Simulation summary

amorphous SiO₂ after drying, with exposed, strained Si and a free OH coverage of 1.4 per nm², reaction MoO2Cl2 → MoO2Cl2* (in which the surface's O-Si bond parts) at a full inhibitor layer of aniline (bound by aniline → C6H6N* + H*; 1.4 per nm²), 1.45 nm² supercell, gas pressure 10 Pa by transition-state theory on rev-vdW-DF2//r²SCAN+rVV10 (remark: not checked against measurements; one patch of a glass that a learned potential made; the slab has a lower form; with estimated vibrations) -> activation energy of the reaction from the adsorbed state, from the local Arrhenius slope at 400 °C 0.71 eV, log10 k_fwd (k_fwd in s⁻¹, adsorbed reactant) at 400 °C 7.9, base-10 logarithm of the reverse rate coefficient in s⁻¹ at 400 °C 5.0, base-10 logarithm of the per-site forward rate in s⁻¹ at 400 °C, assuming no reverse reaction -2.5